Simulation summary

GaN (P63mc, hexagonal), wurtzite phase, tensile loading in the [2-1-10] direction under 8 GPa constant confining pressure, remaining stresses relaxed, stress and strain measured from the hydrostatically compressed state by DFT-r2SCAN -> Ga-N bond length (most elongated bond of this type) under a tensile strain of 0% 1.924 angstrom, Ga-N bond length (most elongated bond of this type) under a tensile strain of 1% 1.929 angstrom, Ga-N bond length (most elongated bond of this type) under a tensile strain of 2.5% 1.936 angstrom, Ga-N bond length (most elongated bond of this type) under a tensile strain of 5% 1.950 angstrom, Ga-N bond length (most elongated bond of this type) under a tensile strain of 7.5% 1.966 angstrom, Ga-N bond length (most elongated bond of this type) under a tensile strain of 10% 1.982 angstrom